With rev-vdW-DF2, we obtain for orthorhombic HgPNI2 in Amm2 (under an applied pressure of 2 GPa) a hole effective mass (harmonic mean over directions) of 0.819 m_0. With DFT (PBE), we obtain for FeCoMnNi in P4mm (on the lattice of FeCoPtNi) a magnetic moment of 2.21 Bohr magnetons per atom. When unstrained FeCoMnNi (fcc, Fm-3m) is measured, the saturation moment per atom is 0.19 μB (as-cast, not at 0 K). Calculations on SnWO5 in Pm (-0.8% biaxial strain in the (001) plane) with r2SCAN meta-GGA (remark: doubtful) yield an average electron effective mass of 0.71 m_0. Calculations on cubic AsTe in Fm-3m ((001) in-plane biaxial strain of +0.5%) with revTPSS yield a volume per atom of 25.5 Å³ per atom. With DFT (PBE), we obtain for CeOSe in F-43m an E_form of -1.84 eV atom⁻¹. Calculations on Ni4Si3Ge in Pm (+1% uniaxial strain along [100]) with DFT (PBE) yield a volume per atom of 12.7 Å³ per atom. With MACE-MPA-0 (machine-learned potential), we obtain for L12 Pt3Zn a bulk modulus of 201 GPa. With PET-MAD-S 1.6+D3(BJ) (machine-learned potential), we obtain for monoclinic Mo4S3Se3Te2 in Pm ((001) in-plane biaxial strain of -1%) a volume per atom of 20.4 Å³ per atom.